Computed values

Crystal, Symmetry, Functional, Lowest Γ-point phonon frequency excluding acoustic modes (imaginary reported as negative) [cm⁻¹]
magnesium titanate (MgTiO3), P-1, MACE-MPA-0 (machine-learned potential), 136.4